Calculated properties

- HCOOH* + Cl* → HCOO* + HCl* over Rh(211) at an Cl precoverage of 5.6 per nm², slab area 1.07 × 10⁻¹⁴ cm² per cell: rev-vdW-DF2 (remark: the saddle has no imaginary mode on a rigid slab) O-H distance in the transition state (breaking bond) 2.41 Å, H-Cl distance in the transition state (forming bond) 1.34 Å, net Bader charge on the adsorbate in the transition state -0.40 e, zero-point correction to the forward barrier -0.09 eV
- CH3OH(a) → CH3O(a) + H(a) on the Mo(110) surface with a preadsorbed chlorine density of 8.9 atoms/nm², slab area 1.12 × 10⁻¹⁴ cm² per cell: rev-vdW-DF2 O-H distance in the transition state (breaking bond) 1.20 Å, magnitude of the transition state's imaginary frequency (rigid slab) 1135 cm-1, net Bader charge on the adsorbate in the transition state -0.33 e, zero-point correction to the forward barrier -0.14 eV